Calculated properties

- MnAgAuGa (space group P-4m2): r2SCAN meta-GGA volume 16 Å³/atom
- Ni4ZnB (space group Immm): r2SCAN meta-GGA volume 10 Å³/atom